Computed values

cubic PbZrBa2O6 (Fm-3m, no. 225) / MACE-MPA-0 (machine-learned potential) / G_VRH 66.71 GPa / isotropic Young's modulus in the Voigt–Reuss–Hill (VRH) scheme 170.9 GPa / second-order elastic constant C11 230.0 GPa / second-order elastic constant C12 79.68 GPa / second-order elastic constant C44 61.60 GPa / polycrystalline Poisson's ratio ν (Hill average) 0.281
Ni2ZnO4 spinel, +2.4% biaxial strain in the (111) plane / PBE / average DOS within approximately ±0.4 eV of the Fermi level 0.515 states/eV per atom / largest atomic spin magnetic moment 0.934 Bohr magnetons / strain energy Es 9.680 meV/atom / mean in-plane normal stress in the tension-positive convention 6.643 GPa
tetragonal VLaBa2O6 (I4/m, no. 87) / PET-OMat-S (machine-learned potential) / volume per atom 15.6 Å³/atom
CaTi2O5 (Pmmn), at 10 GPa / PBE / electron effective mass 0.98 m_e